| crystal | symmetry | case | method | remark | result |
|---|---|---|---|---|---|
| monoclinic Cu2GeS3 | Cc | -1% biaxial strain in the (001) plane | CHGNet 0.3.0 (machine-learned potential) | - | energy relative to the unstrained cell 0.624 meV/atom; mean in-plane stress, positive in tension -0.583 GPa |
| SnGe₂ | C2/m | biaxial ε_∥ = +3%, (001) plane | MACE-MPA-0 (machine-learned potential) | - | energy relative to the unstrained cell 10.97 meV/atom; mean in-plane stress, positive in tension 2.088 GPa |
| ordered AlP₀.₅As₀.₅ | P3m1 | (0001) plane strained biaxially by +1.5%, remaining dimensions unchanged | DFT (PBEsol) | - | energy relative to the unstrained cell 5.610 meV/atom; mean in-plane stress, positive in tension 2.746 GPa |
| ordered Sn₀.₂₅Ge₀.₇₅S | C2/m | biaxial ε_∥ = -2%, (001) plane | r2SCAN meta-GGA | - | energy relative to the unstrained cell 6.950 meV/atom; mean in-plane stress, positive in tension -2.531 GPa |
| wurtzite GaN | P6₃mc | biaxial ε_∥ = +2.4%, (112̄0) plane | GFN1-xTB (tight binding) | - | energy relative to the unstrained cell 8.959 meV/atom; mean in-plane stress, positive in tension 4.463 GPa |
| 2H-AlP | - | uniaxial [11̄00] strain of +2% | PET-OMat-S+D3(BJ) (machine-learned potential) | - | energy relative to the unstrained cell 3.059 meV/atom; uniaxial stress, positive in tension 2.478 GPa |
| ordered Sn₀.₅Ge₀.₅ | Imm2 | uniaxial [010] strain of +1.2% | PET-OMAD-S (machine-learned potential) | - | energy relative to the unstrained cell 0.842 meV/atom; uniaxial stress, positive in tension 0.770 GPa |
| PbZrO3 | Amm2 | +1% biaxial strain in the (001) plane | MACE-MPA-0 (machine-learned potential) | - | energy relative to the unstrained cell 2.307 meV/atom; mean in-plane stress, positive in tension 2.396 GPa |
| W2SeTe3 | P3m1 | +1.2% uniaxial strain along [11-20] | DFT-LDA | - | energy relative to the unstrained cell 1.566 meV/atom; uniaxial stress, positive in tension 1.820 GPa |
| Al4PAs2Sb | Pm | +2.4% uniaxial strain along [001], other dimensions held | DFT (PBEsol) | - | energy relative to the unstrained cell 5.176 meV/atom; uniaxial stress, positive in tension 2.921 GPa |
| tetragonal LaOF | P4/nmm | -2.4% uniaxial strain along [110] | MACE-MPA-0 (machine-learned potential) | - | energy relative to the unstrained cell 4.994 meV/atom; uniaxial stress, positive in tension -4.066 GPa |
| Co₃NiSi₈ | C2/m | (100) plane strained biaxially by +3%, remaining dimensions unchanged | GFN1-xTB (tight binding) | - | energy relative to the unstrained cell 23.79 meV/atom; mean in-plane stress, positive in tension 8.148 GPa |
| Sr₃HfTiO₇ | I4mm | +2.4% [100] uniaxial strain, lateral dimensions fixed | DFT (PBEsol) | - | energy relative to the unstrained cell 6.500 meV/atom; uniaxial stress, positive in tension 6.410 GPa |
| pyrophanite (MnTiO₃) | R3̄ | biaxial ε_∥ = -4.5%, (0001) plane | rigid-ion Morse (force field) | - | energy relative to the unstrained cell 55.86 meV/atom; mean in-plane stress, positive in tension -18.76 GPa |
| GdYO₂ | R3m | biaxial ε_∥ = +2%, (0001) plane | MACE-MPA-0 (machine-learned potential) | - | energy relative to the unstrained cell 7.677 meV/atom; mean in-plane stress, positive in tension 3.068 GPa |
| Cu₂CdSnO₄ | P3̄m1 | -3% [11̄00] uniaxial strain, lateral dimensions fixed | SevenNet-l3i5 (machine-learned potential) | - | energy relative to the unstrained cell 5.308 meV/atom; uniaxial stress, positive in tension -3.801 GPa |
| Li₂SrNb₂O₇ | Cmcm | biaxial ε_∥ = -0.75%, (001) plane | DFT (PBE) | - | energy relative to the unstrained cell 0.980 meV/atom; mean in-plane stress, positive in tension -1.620 GPa |
| In₃Al₄P₃As₄ | R3m | biaxial ε_∥ = -1.6%, (0001) plane | PET-OMAD-S+D3(BJ) (machine-learned potential) | - | energy relative to the unstrained cell 5.455 meV/atom; mean in-plane stress, positive in tension -2.396 GPa |
| BiFeO3 | R3c | +1% biaxial strain in the (0001) plane | DFT (PBE) | not the ground state; doubtful | energy relative to the unstrained cell 1.883 meV/atom; mean in-plane stress, positive in tension 2.182 GPa |
| ordered NiGe₀.₅Si₀.₅ | Pmc2₁ | +2.25% shear deformation between [010] and [001] | PET-MAD-S 1.6 (machine-learned potential) | - | energy relative to the unstrained cell 2.528 meV/atom; shear stress 2.843 GPa |
| InGaO3 | R-3 | -3% uniaxial strain along [11-20] | PET-OMat-S (machine-learned potential) | - | energy relative to the unstrained cell 6.509 meV/atom; uniaxial stress, positive in tension -5.792 GPa |
| BaCaF₂Cl₂ | P4mm | uniaxial [001] strain of -1.6% | DFT-LDA | - | energy relative to the unstrained cell 0.887 meV/atom; uniaxial stress, positive in tension -0.858 GPa |
| La₂CoO₄ | I4/mmm | biaxial ε_∥ = +2%, (001) plane | DFT (PBEsol) | doubtful | energy relative to the unstrained cell 7.674 meV/atom |
| cubic BaTiO₃ | - | uniaxial [111] strain of +1.5% | PET-OMAD-S (machine-learned potential) | - | energy relative to the unstrained cell 2.579 meV/atom; uniaxial stress, positive in tension 4.336 GPa |
| Cd₂Zr₂P₃Cl₃ | C2/m | uniaxial [001] strain of +1% | PBE+D3(BJ) | - | energy relative to the unstrained cell 0.510 meV/atom; uniaxial stress, positive in tension 0.733 GPa |
| FeNi3B4 | Pm | +5.4% shear strain between [010] and [001] | DFT (PBE) | doubtful: it includes the strain energy of another functional's geometry | energy relative to the unstrained cell 12.04 meV/atom |
| zinc-blende GaAs | F4̄3m | uniaxial [111] strain of -3% | PBE+D3(BJ) | - | energy relative to the unstrained cell 8.272 meV/atom; uniaxial stress, positive in tension -3.803 GPa |
| 3C-SiC | - | biaxial ε_∥ = +1%, (111) plane | DFT (PBE) | - | energy relative to the unstrained cell 3.511 meV/atom; mean in-plane stress, positive in tension 5.508 GPa |
| Zn3HgSe4 | Pm | -1% biaxial strain in the (010) plane | Stillinger-Weber (force field) | - | energy relative to the unstrained cell 1.613 meV/atom; mean in-plane stress, positive in tension -1.087 GPa |
| Ge7Si3 | R3m | +3% uniaxial strain along [0001] | Tersoff (force field) | - | energy relative to the unstrained cell 9.541 meV/atom; uniaxial stress, positive in tension 4.599 GPa |
| BaSr₂O₃ | P3̄m1 | uniaxial [0001] strain of -3% | r2SCAN meta-GGA | - | energy relative to the unstrained cell 6.394 meV/atom; uniaxial stress, positive in tension -3.447 GPa |
| LiAg₃O₂ | Ibam | biaxial ε_∥ = +1%, (001) plane | SevenNet-l3i5+D3(BJ) (machine-learned potential) | - | energy relative to the unstrained cell 1.135 meV/atom; mean in-plane stress, positive in tension 1.275 GPa |